Calculated properties

[r2SCAN+rVV10] platinum cluster (n = 3) on a bare MgO(100) substrate, unreacted with the surface (remark: this method missed its lab check): energy of the heaped or upright form less the flat-lying form = -0.89 eV
[HSE06] corundum (Al2O3), tungsten at an interstitial site, with the pure elements as reservoirs (remark: a lower state may be missing; a hybrid suits this metal reservoir poorly; not checked against measurements): formation energy with Fermi level at valence band top (charge +2) = 2.10 eV, formation energy with Fermi level at valence band top (charge +1) = 7.57 eV, formation energy with Fermi level at valence band top (charge 0) = 13.76 eV, formation energy with Fermi level at valence band top (charge -2) = 27.94 eV
[r2SCAN ΔSCF on r2SCAN+rVV10 geometries] α-cristobalite SiO2(101) with 4.9 single silanols per nm², C atom (in C4H13MoN2; bonded to 3 H and N; 2.5 Å above the adsorbate-free surface's top heavy atom; one of 2 alike) of the adsorbed product of the step O-Mo(NMe2)3* → O-MoH(NMe2)2* + MeN=CH2 (earlier: Mo(NMe2)4 binds at O-H and loses NMe2 as HNMe2), coverage 0.61 per nm² (remark: not checked against measurements; not fully relaxed in its magnetic state; the product may have lower forms): core-level C 1s binding-energy shift (relative to C bonded to 3 H and N in gaseous Mo(NMe2)4) = 0.96 eV, initial-state part of the C 1s shift (relative to C bonded to 3 H and N in gaseous Mo(NMe2)4) = 1.40 eV, final-state (screening) part of the C 1s shift (relative to C bonded to 3 H and N in gaseous Mo(NMe2)4) = -0.44 eV
[r2SCAN] β-Si3N4, magnesium–vacancy defect pair (Mg_Si–V_N), in its lowest form at each charge (remark: not checked against measurements): transition level above valence band (-1/-2) = 3.68 eV, pressure coefficient of the transition level's height above the valence band (-1/-2) = 25 meV/GPa, pressure coefficient of the transition level's depth below the conduction band (-1/-2) = -10 meV/GPa
[r2SCAN] non-crystalline In–Ga–Zn oxide with [In]:[Ga]:[Zn] = 2:1:1, O atom (bonded to 2 In and 1 Ga; to 1 In, 1 Ga and 1 Zn without the defect; 2.17 Å from the defect) at an O vacancy holding one H (charge -1; as H on metal; the missing O was bonded to 3 In and 1 Ga; nearest metals In at 1.8 Å, In at 2.4 Å, Ga at 2.6 Å, In at 3.5 Å and In at 3.6 Å) (remark: not checked against measurements; a learned potential made the glass; it may ionize in a larger cell; metals trap two of the electrons, and in HSE06 such forms are almost never as stable as charge +1; includes a lasting rearrangement of the glass; without the cell's charged background, about 0.2 eV higher per unit of positive charge; with the core hole its sign may differ): initial-state O 1s binding-energy shift (relative to its element's mean in the defect-free film) = -0.87 eV, initial-state O 1s binding-energy shift (relative to the same atom without the defect) = -0.60 eV
[ωB97M-V//r2SCAN+rVV10] AlCl3/Si(111):CH3, with each top-layer Si bonded to a single CH3, coverage 0.87 per nm², intact (remark: not checked against measurements; counts from the monomer, though the vapour can be largely dimers): adsorption energy (negative if bound) = -0.62 eV
[r2SCAN] Hf-Pt compound Hf2Pt3 in I4/mmm, r2SCAN structure (remark: the lattice has imaginary phonons at 295 K in one or more functionals): mean Fermi velocity = 6.48 ×10⁵ m/s
[RPBE] W2N (fcc metal with ordered N in half of its octahedral holes)(001) / fcc Cu(111) junction, listed from the bottom up, matched at 3:10 surface cells, strained by up to 1.1%, each crystal's close-packed rows turned from the last one's by 14° (remark: the same calculation in r2SCAN missed its lab check; an idealized interface): work of adhesion (between the lower W2N and the upper Cu) = 2.14 J/m²
[r2SCAN+rVV10] Sr-doped tetragonal (P42/nmc) HfO2 with Sr on 3.12% of cation sites and compensating vacancies on 1.56% of O sites, clamped to the polar phase's (111) plane at -3% biaxial strain, in its own lowest orientation, one quasi-random Hf31SrO63 cell (remark: not checked against measurements; the tetragonal cell is distorted, and is tetragonal only on average): mean optical permittivity = 4.62
[ωB97X-D3(BJ)] the gas-phase reaction MoCl5 + cyclo[NHSiH2NHSiH2] → Mo(NHSiH2NHSiH2Cl)Cl4, second reactant: a molecular model of a silazane ring of two Si; surface modeled: silicon nitride (remark: a structure keeps a stray imaginary mode): activation entropy at 298 K and 1 bar (from separated reactants, doublet path) = -199.1 J/(mol K), zero-point contribution to the activation enthalpy (from separated reactants, doublet path) = 9.8 kJ/mol
[PBE0-D3(BJ)/SMD//B3LYP-D4] aqueous acid attack by H3O⁺ on cluster-modeled SiCN (Si(CH3)(NH2)2-NHSiH3) with hydrolytic Si-N bond rupture, 3 further explicit waters, etchant at 1 mol/L, an alternative to the lowest path found, associative path (remark: this method missed its lab check; ωB97M-V's Si-N barriers are far below those from measured etch rates): Gibbs energy barrier at 25 °C (largest rise from the reactants or any minimum reached first) = 72.5 kJ/mol
[PBE0-D3(BJ) on r2SCAN+rVV10 geometries] hydrogenated amorphous silicon carbon nitride (SiCN:H) with 39 at.% H (model composition Si36N22C28H54), one NO molecule, at one cell's bottleneck, centred 1.97 Å from the nearest atom of the undisturbed glass, closest contact N to H 2.09 Å (remark: not checked against measurements; the glass is a bond-switching model; the search can miss sites where the gas takes an electron or reacts): barrier to permeation (highest point of the easiest path through the glass, relative to the free gas) = 0.18 eV, barrier to diffusion (highest point of the easiest path through the glass, relative to the lowest site) = 0.37 eV
[HSE06-D3(BJ)//r2SCAN+rVV10 with a CCSD(T) cluster correction] Cl-passivated Si(001)-2×1, reaction AsH3(g) + Cl* → AsH2* + HCl(g) (exchange with a surface group; the two bonds swap partners) at a surface Ge atom next to Si, 2.36 nm² cell (remark: not checked against measurements): activation barrier (from the adsorbed state) = 0.96 eV, transition-state energy (relative to the separated reactants) = 0.78 eV, reverse barrier (from the adsorbed products) = 0.71 eV
[r2SCAN + dilute-defect thermodynamics with r2SCAN vibrations] Al-Ti compound Al3Ti in I4/mmm, vacancy on the titanium sublattice, D022 structure (remark: this method missed its lab check on diffusion in compounds; uses lower magnetic states in which it wasn't relaxed): log10 of the equilibrium concentration per lattice site at 400 °C (stoichiometric crystal) = -10.9, log10 of the equilibrium concentration per lattice site at 400 °C (0.2 at.% excess Al) = -5.6, log10 of the equilibrium concentration per lattice site at 400 °C (0.2 at.% excess Ti) = -16.2
[ωB97M-V//ωB97X-D3(BJ)] CF3⁻ loss from Se(CF3)Cl⁻ to form SeCl in the gas phase (remark: not checked against measurements): dissociation energy at 0 K = 2.77 eV
[HISS + transition-state theory with a kT/h prefactor] near-interface trivalent silicon (two Si back bonds, one O back bond), HfSiO4 on Si(001), 0.6 Å into the Si from interface 2, the lower (001) face of Si against HfSiO4, total charge 0, reaction: Si• + HF → Si-F + H (remark: one path at one site in one model; the released atom ends up bonded, not free; an end point may not be fully relaxed; more than one step, with one saddle converged; not checked against measurements): log10 of the zero-point-corrected reverse rate per second (at 125 °C) = -13.2, log10 of the zero-point-corrected reverse rate per second (at 400 °C) = -2.3
[ωB97M-V/SMD//B3LYP-D4] fifth intermediate in the aqueous cleavage of the Si-N bond of Si(NH2)3-NHSiH3 (a cluster model of silicon nitride) by acid hydrolysis with H3O⁺, 3 further explicit waters, etchant at 1 mol/L, associative path; at this point: adduct: Si-N Wiberg bond order (bond to the leaving group) = 0.49, intrinsic atomic orbital charge on the central Si = 1.74 e, intrinsic atomic orbital charge on the leaving N = -0.96 e
[optB88-vdW//rev-vdW-DF2] the reaction ScCp2Cl(g) + 4 Al(C2H5)3(g) → Al3Sc(s) + AlCl(g) + 2 CpH(g) + 12 C2H4(g) + 5 H2(g) (remark: this method missed its lab check, putting depositions too far uphill): electronic reaction energy = 13.72 eV, reaction free energy with each gas at 1 bar (200 °C) = 2.75 eV, reaction free energy with each gas at 1 bar (300 °C) = 0.80 eV, reaction free energy with each gas at 1 bar (400 °C) = -1.12 eV
[r2SCAN + transition-state theory] a-In2O3 with interstitial H, 180-atom sample no. 1 (remark: a learned potential made the glass; not checked against measurements): ratio of the proton's diffusivity to the deuteron's (at 100 °C) = 3.0, ratio of the proton's diffusivity to the deuteron's (at 200 °C) = 2.5, ratio of the proton's diffusivity to the deuteron's (at 300 °C) = 2.1, ratio of the proton's diffusivity to the deuteron's (at 400 °C) = 1.8
[HSE06] substitutional N at one S site next to a vacant S site in the same S plane of freestanding single-layer 2H-MoS2: highest stable charge = 0.00 e, lowest stable charge = -1 e
[CCSD(T)//ωB97X-D3(BJ)] gas-phase dissociative electron attachment e⁻ + AsH2(OMe) → AsH2 + OCH3⁻ (remark: not checked against measurements): thermochemical threshold energy at 0 K = 1.33 eV
[optB88-vdW//rev-vdW-DF2] Ir(211) slab with a SiH adsorbate layer, 1.09 nm² cell (remark: at best metastable in rev-vdW-DF2): mean formation energy per adsorbate (14.6 per nm², against SiH4(g) and H2(g)) = -1.14 eV
[PBEsol] Mo(110), with half a layer of O in threefold hollows (2×1), band of the symmetric Mo-O stretch of O bonded to three Mo (mixed with the motion of the slab's own bonds; 8 modes per cell), 1.1 nm² cell: mean length of the stretching bonds = 2.041 Å
[PBEsol at r2SCAN's lattice] InGaZnO4 (indium gallium zinc oxide) in P2/m, substitutional aluminum impurity at the zinc site, Ga and Zn ordered in rows, charge +1, Cs symmetry, local vibrational mode: the highest of 2 (remark: its lab check passed, but had no case like this; may lie within the host's longitudinal optical band): harmonic wavenumber = 702 cm-1
[LDA on r2SCAN+rVV10 geometries] Ga_Zn substitutional defect at the 180° DW on (11-20) in wz-ZnO, the armchair inversion boundary, charge +1, one defect per 116 Å² of wall (remark: not checked against measurements; uncorrected for its images' field, which can attract the wall): binding energy to the wall (positive if they attract) = 0.033 eV, size of its energy difference between the two domains = 0.001 eV
[transition-state theory on r2SCAN+rVV10] W (110), bare, reaction [S]* + HfCpCl3 → Cl* + [S]Hf(C5H5)Cl2* (HfCpCl3 = trichloro(cyclopentadienyl)hafnium) at a full inhibitor layer of butanethiol (bound by BuSH → C4H9* + S* + ½ H2; 2.7 per nm²), 1.48 nm² cell, gas at 10 Pa (remark: not checked against measurements; an unconfirmed saddle; the product can fall back, so it assumes a further step that takes 1 s; the separated products may be too high; the top may be a constrained point on the way into the layer; with estimated vibrations): log10 of the net rate per site in s⁻¹, ignoring competing reactions (150 °C) = -11.8, log10 of the net rate per site in s⁻¹, ignoring competing reactions (250 °C) = -12.4, log10 of the net rate per site in s⁻¹, ignoring competing reactions (350 °C) = -12.7
[r2SCAN+rVV10] Si(001)-(2×1)-Cl surface, one P atom located just below the surface reaction site, reaction SiH4(g) + Cl* → H* + SiH3Cl(g) (exchange with a surface group; the two bonds swap partners) at a surface Si atom, 2.36 nm² cell: H-Si distance at the transition state (a bond that the reaction forms) = 1.62 Å, Si-Cl distance at the transition state (a bond that the reaction forms) = 2.36 Å, H-Si distance at the transition state (a bond that the reaction breaks) = 1.78 Å, Si-Cl distance at the transition state (a bond that the reaction breaks) = 2.33 Å, lower bound on the transition state's imaginary frequency = 301 cm-1
[RPBE ΔSCF on r2SCAN+rVV10 geometries] bare (0001)-oriented ruthenium surface, surface Ru atom (bonded to H and 9 Ru; level with the adsorbate-free surface's top heavy atom; one of 2 alike) beside the adsorbed product of the step RuCp2 → C10H9Ru* + H* (RuCp2 dissociates at a C-H bond of a ring), coverage 0.99 per nm² (remark: its lab check passed, but had no case like this; the product may have lower forms): core-level Ru 3d5/2 binding energy (from the Fermi level, calibrated to one measured line) = 279.70 eV, core-level Ru 3d5/2 binding-energy shift (relative to the substrate's own line) = -0.30 eV
[ωB97M-V//ωB97X-D3(BJ)] gas-phase dissociative electron attachment e⁻ + SiH2(nBu) → SiH2⁻ + nBu (remark: not checked against measurements): thermochemical threshold energy at 0 K = 1.52 eV
[LAK on r2SCAN geometries] non-crystalline In–Ga–Zn oxide with [In]:[Ga]:[Zn] = 1:1:2, O atom (bonded to 1 In and 3 Zn; to 1 Ga and 2 Zn without the defect; 2.38 Å from the defect) at interstitial H (charge -1; as a hydroxyl; nearest metals Zn at 2.4 Å, Zn at 2.5 Å, In at 2.7 Å, Zn at 2.8 Å and Zn at 3.3 Å) (remark: such values missed their lab check; a learned potential made the glass; metals trap two of the electrons, and in HSE06 such forms are almost never as stable as charge +1; includes a lasting rearrangement of the glass): quadrupole coupling C_Q of ¹⁷O = 1.64 MHz
[transition-state theory on optB88-vdW//r2SCAN+rVV10] clean (100) surface of TiN, reaction [C2H3O2]* + Zr(NMe2)4 → NMe2* + [C2H3O2]Zr(NMe2)3* (Zr(NMe2)4 = tetrakis(dimethylamido)zirconium) at a full inhibitor layer of acetic acid (bound by AcOH → C2H3O2* + ½ H2; 5.6 per nm²), less one molecule per cell,, 1.78 nm² cell, gas at 10 Pa (remark: not checked against measurements; from a constrained structure, not a true saddle; its electronic state is in doubt; the top may be a constrained point on the way into the layer; with estimated vibrations): Arrhenius activation energy of the reaction from the adsorbed state (250 °C) = 0.64 eV, log10 of the rate constant of the reaction from the adsorbed state in s⁻¹ (250 °C) = 1.3, log10 of the forward rate per site in s⁻¹, ignoring the reverse reaction (250 °C) = -0.9
[ωB97M-V//ωB97X-D3(BJ)] gas-phase EI fragmentation ZrS2 + e⁻ → [ZrS]⁺ + S + 2e⁻ (remark: not checked against measurements): thermochemical threshold energy at 0 K = 11.84 eV